At the r²SCAN level, IrRbPoO6 in P312, #149 shows a max. atomic-sphere spin moment ms of 0.86 μB.

At the r²SCAN level, AlHf4C3 in P63/mmc, #194 shows a cell volume per atom of 14.6 Å^3/atom.

According to r2SCAN+rVV10, UGaI6 in C2/m, #12 has an effective mass of electrons along the crystallographic c axis of 0.73 m_e, a b-axis electron effective mass of 9.1 m_e and a me* (⊥ bc) of 10 m_e.

According to r²SCAN, AlGa2Ca2 in C2/m, #12 has a hyperbolic bandwidth of 0.00 eV and an average interband dielectric loss factor ε″ over the 800–2500 nm band of 24.